Computed values

## CH3Cl adsorbed on Mo(110)
detailed balance with unit sticking on rev-vdW-DF2 results
remark: this method missed its lab check on binding energies
common logarithm of the desorption rate coefficient k_des in s⁻¹ at 200 °C: 8.4
common logarithm of the desorption rate coefficient k_des in s⁻¹ at 300 °C: 9.6
common logarithm of the desorption rate coefficient k_des in s⁻¹ at 400 °C: 10.3

## cyclo[CH2CH2CH2CHCH]* on Cu(111)
detailed balance with unit sticking on optB88-vdW//rev-vdW-DF2 results
remark: the same calculation in rev-vdW-DF2 missed its lab check on binding energies
common logarithm of the desorption rate coefficient k_des in s⁻¹ at 200 °C: 10.1
common logarithm of the desorption rate coefficient k_des in s⁻¹ at 300 °C: 11.1
common logarithm of the desorption rate coefficient k_des in s⁻¹ at 400 °C: 11.9

## C2H2 on Al/Rh-terminated RhAl(110)
detailed balance with unit sticking on optB88-vdW//rev-vdW-DF2 results
remark: the same calculation in rev-vdW-DF2 missed its lab check on binding energies
common logarithm of the desorption rate coefficient k_des in s⁻¹ at 200 °C: -6.3
common logarithm of the desorption rate coefficient k_des in s⁻¹ at 300 °C: -2.3
common logarithm of the desorption rate coefficient k_des in s⁻¹ at 400 °C: 0.6

## Al(CH3)Cl2 on Al/Sc-terminated Al3Sc(111)
detailed balance with unit sticking on r2SCAN+rVV10//rev-vdW-DF2 results
remark: the same calculation in rev-vdW-DF2 missed its lab check on binding energies
common logarithm of the desorption rate coefficient k_des in s⁻¹ at 200 °C: -1.3
common logarithm of the desorption rate coefficient k_des in s⁻¹ at 300 °C: 1.7
common logarithm of the desorption rate coefficient k_des in s⁻¹ at 400 °C: 3.9

## CH3NCCH2 adsorbed on Si-terminated IrSi(011) (axes b < a < c)
detailed balance with unit sticking on RPBE//rev-vdW-DF2 results
remark: the same calculation in rev-vdW-DF2 missed its lab check on binding energies
common logarithm of the desorption rate coefficient k_des in s⁻¹ at 200 °C: 2.7
common logarithm of the desorption rate coefficient k_des in s⁻¹ at 300 °C: 5.5
common logarithm of the desorption rate coefficient k_des in s⁻¹ at 400 °C: 7.5

## atomic I adsorbed on Al-terminated θ-CuAl2(001)
detailed balance with unit sticking on r2SCAN+rVV10//rev-vdW-DF2 results
remark: the same calculation in rev-vdW-DF2 missed its lab check on binding energies
common logarithm of the desorption rate coefficient k_des in s⁻¹ at 200 °C: -17.5
common logarithm of the desorption rate coefficient k_des in s⁻¹ at 300 °C: -12.0
common logarithm of the desorption rate coefficient k_des in s⁻¹ at 400 °C: -8.2

## CH3CH2I* on Ru(0001)
detailed balance with unit sticking on rev-vdW-DF2 results
remark: this method missed its lab check on binding energies
common logarithm of the desorption rate coefficient k_des in s⁻¹ at 200 °C: 1.5
common logarithm of the desorption rate coefficient k_des in s⁻¹ at 300 °C: 4.0
common logarithm of the desorption rate coefficient k_des in s⁻¹ at 400 °C: 5.7

## CH4 adspecies on the Si termination of Mo5Si3(110)
detailed balance with unit sticking on r2SCAN+rVV10//rev-vdW-DF2 results
remark: the same calculation in rev-vdW-DF2 missed its lab check on binding energies
common logarithm of the desorption rate coefficient k_des in s⁻¹ at 200 °C: 11.1
common logarithm of the desorption rate coefficient k_des in s⁻¹ at 300 °C: 11.1
common logarithm of the desorption rate coefficient k_des in s⁻¹ at 400 °C: 11.2

## HF adsorbed on Si/Ti-terminated C54-TiSi2(131) (axes a < b < c)
detailed balance with unit sticking on rev-vdW-DF2 results
remark: this method missed its lab check on binding energies
common logarithm of the desorption rate coefficient k_des in s⁻¹ at 200 °C: 6.4
common logarithm of the desorption rate coefficient k_des in s⁻¹ at 300 °C: 7.9
common logarithm of the desorption rate coefficient k_des in s⁻¹ at 400 °C: 8.9

## Si3H8 adspecies on the Si termination of NiSi2(111)
detailed balance with unit sticking on r2SCAN+rVV10//rev-vdW-DF2 results
remark: the same calculation in rev-vdW-DF2 missed its lab check on binding energies
common logarithm of the desorption rate coefficient k_des in s⁻¹ at 200 °C: 11.7
common logarithm of the desorption rate coefficient k_des in s⁻¹ at 300 °C: 12.4
common logarithm of the desorption rate coefficient k_des in s⁻¹ at 400 °C: 12.9

## RhF4 adsorbed on Si-terminated MnP-type RhSi(011) (axes b < a < c)
detailed balance with unit sticking on RPBE//rev-vdW-DF2 results
remark: the same calculation in rev-vdW-DF2 missed its lab check on binding energies
common logarithm of the desorption rate coefficient k_des in s⁻¹ at 200 °C: -30.1
common logarithm of the desorption rate coefficient k_des in s⁻¹ at 300 °C: -21.7
common logarithm of the desorption rate coefficient k_des in s⁻¹ at 400 °C: -15.9

## NH3* on Rh(211)
detailed balance with unit sticking on rev-vdW-DF2 results
remark: this method missed its lab check on binding energies
common logarithm of the desorption rate coefficient k_des in s⁻¹ at 200 °C: 2.9
common logarithm of the desorption rate coefficient k_des in s⁻¹ at 300 °C: 5.0
common logarithm of the desorption rate coefficient k_des in s⁻¹ at 400 °C: 6.3

## AlH2(CH3CH(CH3)O) adsorbed on Al-terminated Al3Ti(110)
detailed balance with unit sticking on rev-vdW-DF2 results
remark: this method missed its lab check on binding energies
common logarithm of the desorption rate coefficient k_des in s⁻¹ at 200 °C: -6.3
common logarithm of the desorption rate coefficient k_des in s⁻¹ at 300 °C: -2.0
common logarithm of the desorption rate coefficient k_des in s⁻¹ at 400 °C: 1.0

## C6H6 adspecies on the Si termination of Mo3Si(110)
detailed balance with unit sticking on rev-vdW-DF2 results
remark: this method missed its lab check on binding energies
common logarithm of the desorption rate coefficient k_des in s⁻¹ at 200 °C: 10.2
common logarithm of the desorption rate coefficient k_des in s⁻¹ at 300 °C: 11.0
common logarithm of the desorption rate coefficient k_des in s⁻¹ at 400 °C: 11.5

## SiH2F2 adspecies on the Si termination of NbSi2(10-12)
detailed balance with unit sticking on r2SCAN+rVV10//rev-vdW-DF2 results
remark: the same calculation in rev-vdW-DF2 missed its lab check on binding energies; some starts fell apart, so it may be short-lived
common logarithm of the desorption rate coefficient k_des in s⁻¹ at 200 °C: 7.2
common logarithm of the desorption rate coefficient k_des in s⁻¹ at 300 °C: 8.8
common logarithm of the desorption rate coefficient k_des in s⁻¹ at 400 °C: 10.0

## CO adsorbed on Co/Si-terminated CoSi2(110)
detailed balance with unit sticking on optB88-vdW//rev-vdW-DF2 results
remark: the same calculation in rev-vdW-DF2 missed its lab check on binding energies
common logarithm of the desorption rate coefficient k_des in s⁻¹ at 200 °C: -1.7
common logarithm of the desorption rate coefficient k_des in s⁻¹ at 300 °C: 1.3
common logarithm of the desorption rate coefficient k_des in s⁻¹ at 400 °C: 3.4

## AlH2I adspecies on the Al termination of RuAl(100)
detailed balance with unit sticking on rev-vdW-DF2 results
remark: this method missed its lab check on binding energies
common logarithm of the desorption rate coefficient k_des in s⁻¹ at 200 °C: -9.1
common logarithm of the desorption rate coefficient k_des in s⁻¹ at 300 °C: -4.4
common logarithm of the desorption rate coefficient k_des in s⁻¹ at 400 °C: -1.2

## adsorbed cyclo-CH2CH2CH2CH2CHCH on hexagonal MoSi2(10-11) with Si termination
detailed balance with unit sticking on optB88-vdW//rev-vdW-DF2 results
remark: the same calculation in rev-vdW-DF2 missed its lab check on binding energies
common logarithm of the desorption rate coefficient k_des in s⁻¹ at 200 °C: 3.9
common logarithm of the desorption rate coefficient k_des in s⁻¹ at 300 °C: 6.3
common logarithm of the desorption rate coefficient k_des in s⁻¹ at 400 °C: 8.0

## SiH2Br2 adsorbed on Si-terminated t-WSi2(112)
detailed balance with unit sticking on optB88-vdW//rev-vdW-DF2 results
remark: the same calculation in rev-vdW-DF2 missed its lab check on binding energies
common logarithm of the desorption rate coefficient k_des in s⁻¹ at 200 °C: 11.2
common logarithm of the desorption rate coefficient k_des in s⁻¹ at 300 °C: 12.0
common logarithm of the desorption rate coefficient k_des in s⁻¹ at 400 °C: 12.5

## HF* on W(110)
detailed balance with unit sticking on r2SCAN+rVV10//rev-vdW-DF2 results
remark: the same calculation in rev-vdW-DF2 missed its lab check on binding energies
common logarithm of the desorption rate coefficient k_des in s⁻¹ at 200 °C: 9.9
common logarithm of the desorption rate coefficient k_des in s⁻¹ at 300 °C: 10.6
common logarithm of the desorption rate coefficient k_des in s⁻¹ at 400 °C: 11.0

## AlH(N(CH3)2)2/CoAl(110) (Al/Co-terminated)
detailed balance with unit sticking on rev-vdW-DF2 results
remark: this method missed its lab check on binding energies; some starts fell apart, so it may be short-lived
common logarithm of the desorption rate coefficient k_des in s⁻¹ at 200 °C: -15.1
common logarithm of the desorption rate coefficient k_des in s⁻¹ at 300 °C: -9.2
common logarithm of the desorption rate coefficient k_des in s⁻¹ at 400 °C: -5.0

## CO2 on Ni-terminated δ-Ni2Si(100), indexed with b < a < c
detailed balance with unit sticking on r2SCAN+rVV10//rev-vdW-DF2 results
remark: the same calculation in rev-vdW-DF2 missed its lab check on binding energies
common logarithm of the desorption rate coefficient k_des in s⁻¹ at 200 °C: 9.2
common logarithm of the desorption rate coefficient k_des in s⁻¹ at 300 °C: 10.3
common logarithm of the desorption rate coefficient k_des in s⁻¹ at 400 °C: 11.1

## Ru(dmbd)(CO)3 adsorbed on Ru/Si-terminated CsCl-type RuSi(110), dmbd: 2,3-dimethylbutadiene
detailed balance with unit sticking on rev-vdW-DF2 results
remark: this method missed its lab check on binding energies
common logarithm of the desorption rate coefficient k_des in s⁻¹ at 200 °C: 9.4
common logarithm of the desorption rate coefficient k_des in s⁻¹ at 300 °C: 10.8
common logarithm of the desorption rate coefficient k_des in s⁻¹ at 400 °C: 11.8

## SiH2I2 adsorbed on Si-terminated ZrSi2(021) (axes c < a < b)
detailed balance with unit sticking on r2SCAN+rVV10//rev-vdW-DF2 results
remark: the same calculation in rev-vdW-DF2 missed its lab check on binding energies; some starts fell apart, so it may be short-lived
common logarithm of the desorption rate coefficient k_des in s⁻¹ at 200 °C: 10.4
common logarithm of the desorption rate coefficient k_des in s⁻¹ at 300 °C: 11.4
common logarithm of the desorption rate coefficient k_des in s⁻¹ at 400 °C: 12.1

## CH3Cl* on γ-TiAl(110) with Al termination
detailed balance with unit sticking on optB88-vdW//rev-vdW-DF2 results
remark: the same calculation in rev-vdW-DF2 missed its lab check on binding energies
common logarithm of the desorption rate coefficient k_des in s⁻¹ at 200 °C: 11.1
common logarithm of the desorption rate coefficient k_des in s⁻¹ at 300 °C: 11.6
common logarithm of the desorption rate coefficient k_des in s⁻¹ at 400 °C: 11.9

## AlH(CH3)2 adsorbed on Al-terminated Al3Ta(110)
detailed balance with unit sticking on optB88-vdW//rev-vdW-DF2 results
remark: the same calculation in rev-vdW-DF2 missed its lab check on binding energies
common logarithm of the desorption rate coefficient k_des in s⁻¹ at 200 °C: 1.5
common logarithm of the desorption rate coefficient k_des in s⁻¹ at 300 °C: 4.4
common logarithm of the desorption rate coefficient k_des in s⁻¹ at 400 °C: 6.4

## AlClF2 adsorbed on Al/Ir-terminated IrAl(110)
detailed balance with unit sticking on r2SCAN+rVV10//rev-vdW-DF2 results
remark: the same calculation in rev-vdW-DF2 missed its lab check on binding energies
common logarithm of the desorption rate coefficient k_des in s⁻¹ at 200 °C: -8.1
common logarithm of the desorption rate coefficient k_des in s⁻¹ at 300 °C: -3.6
common logarithm of the desorption rate coefficient k_des in s⁻¹ at 400 °C: -0.6

## CH3C(CH2)OH adsorbed on Ni/Si-terminated NiSi(111)
detailed balance with unit sticking on rev-vdW-DF2 results
remark: this method missed its lab check on binding energies
common logarithm of the desorption rate coefficient k_des in s⁻¹ at 200 °C: 0.5
common logarithm of the desorption rate coefficient k_des in s⁻¹ at 300 °C: 3.7
common logarithm of the desorption rate coefficient k_des in s⁻¹ at 400 °C: 5.8

## CH3C(O)CHCCH2 surface species on ScSi(010) with Sc and Si in the topmost layer (axis lengths c < a < b)
detailed balance with unit sticking on RPBE//rev-vdW-DF2 results
remark: the same calculation in rev-vdW-DF2 missed its lab check on binding energies; the program warned about an electronic state
common logarithm of the desorption rate coefficient k_des in s⁻¹ at 200 °C: -7.3
common logarithm of the desorption rate coefficient k_des in s⁻¹ at 300 °C: -2.7
common logarithm of the desorption rate coefficient k_des in s⁻¹ at 400 °C: 0.5

## acetylacetonate species Zn(C2H5)(acac) adsorbed on the (111) face of nickel, acac: acetylacetonate
detailed balance with unit sticking on optB88-vdW//rev-vdW-DF2 results
remark: the same calculation in rev-vdW-DF2 missed its lab check on binding energies; some starts fell apart, so it may be short-lived
common logarithm of the desorption rate coefficient k_des in s⁻¹ at 200 °C: -1.7
common logarithm of the desorption rate coefficient k_des in s⁻¹ at 300 °C: 1.9
common logarithm of the desorption rate coefficient k_des in s⁻¹ at 400 °C: 4.5

## H2* on Co(0001)
detailed balance with unit sticking on rev-vdW-DF2 results
remark: this method missed its lab check on binding energies
common logarithm of the desorption rate coefficient k_des in s⁻¹ at 200 °C: 11.6
common logarithm of the desorption rate coefficient k_des in s⁻¹ at 300 °C: 12.1
common logarithm of the desorption rate coefficient k_des in s⁻¹ at 400 °C: 12.3

## (CH3)2NNH2* on the Mo/N-terminated β-Mo2N(001) surface
detailed balance with unit sticking on rev-vdW-DF2 results
remark: this method missed its lab check on binding energies
common logarithm of the desorption rate coefficient k_des in s⁻¹ at 200 °C: -0.8
common logarithm of the desorption rate coefficient k_des in s⁻¹ at 300 °C: 2.4
common logarithm of the desorption rate coefficient k_des in s⁻¹ at 400 °C: 4.7